* Zr3VRu4 in Im-3m, #229: AM05 magnetization M 0.08 μB per atom
* IrCo7 in Fm-3m, #225, on the lattice of IrRh7: r2SCAN magnetization M 1.87 μB per atom
* Gd3ScN in Pm-3m, #221: PBEsol+SOC magnetization M 4.42 μB per atom
* Ti2FeIr2PdAl2 in P-4m2, +2% biaxial strain in the (001) plane: LAK magnetization M 0.09 μB per atom
* SrIrRhO6 in P312, #149: PBEsol+SOC (remark: doubtful) magnetization M 0.01 μB per atom
* V6PdSb in Pm-3, #200: LDA magnetization M 0.00 μB per atom
* Mn2RuC6As6 in P-31m, #162: LAK magnetization M 0.67 μB per atom
* CoCu4In in F-43m, #216: r2SCAN (remark: not the ground state) magnetization M 0.34 μB per atom
* Ba3VSe5 in I4/mcm: PBEsol magnetization M 0.11 μB per atom
* RuPtCoNi5 in P4/mmm, #123: WC magnetization M 0.55 μB per atom
* Mn2GeSe4 in Cmmm, #65: optB86b-vdW+SOC (remark: not the ground state) magnetization M 0.00 μB per atom
* FeNiZn2 in P4/mmm, #123: BLYP magnetization M 0.56 μB per atom
* Nb5Fe in P4/mmm, #123: HSE06 magnetization M 0.08 μB per atom
* TiAlCo2 in P4/mmm, #123: MS2 magnetization M 0.26 μB per atom [measured: TiAlCo2 (L2_1, Fm-3m): saturation moment per atom = 0.175 μB]
* FeCo2PdN in P4/mmm, #123: TM magnetization M 1.26 μB per atom
* AuNi5 in Cmmm, #65: PBEsol magnetization M 0.47 μB per atom
* iron monosilicide (FeSi) in P6/mmm, #191, on the lattice of FeGe: TM magnetization M 0.67 μB per atom [measured: unstrained FeSi (phase not stated): saturation moment per atom = 0.1 μB (5 K, disordered alloy, per Fe atom, magnetisation measurements)]
* Ba2OsBiO6 in R-3, #148, -0.75% uniaxial strain along [1-100]: LDA (remark: not the ground state) magnetization M 0.30 μB per atom
* SrVF6 in R-3m, #166: PBEsol+SOC magnetization M 0.12 μB per atom
* Gd2AsN in P4/mmm, #123: PBEsol magnetization M 3.49 μB per atom
* CsAuMnTe2 in Cmme, on the lattice of CsAuHgTe2: LMBJ magnetization M 1.00 μB per atom
* MnIrPtAl in F-43m, #216: PBEsol magnetization M 1.10 μB per atom
* LaRhBiO6 in P312, #149: r²SCAN+rVV10 magnetization M 0.11 μB per atom
* dimanganese arsenide (Mn2As) in P4/nmm, #129, on the lattice of Mn2Sb: HSE06 magnetization M 3.00 μB per atom
* FeRh2In in R-3m, +2% biaxial strain in the (0001) plane: PBEsol (remark: not the ground state) magnetization M 0.00 μB per atom
* Au3Co2NiO6 in C2/m, #12: LDA (remark: not the ground state) magnetization M 0.07 μB per atom
* MgV2Cl6 in C2/m, #12: r²SCAN+D3(BJ) (remark: not the ground state) magnetization M 0.67 μB per atom
* NbIrTiAl in F-43m, on the lattice of NbIrCuAl: HSE06 magnetization M 0.75 μB per atom
* Ba2SrRuO6 in I4/m, #87, -1.5% biaxial strain in the (001) plane, other dimensions held: PBEsol (remark: not the ground state) magnetization M 0.20 μB per atom
* AgMnCdAlO4 in I-4: PBEsol+SOC magnetization M 0.62 μB per atom
* Fe2Co3Ge in P-3m1, #164: TM magnetization M 1.72 μB per atom
* MnPdNi4 in F-43m: vdW-DF-cx magnetization M 0.86 μB per atom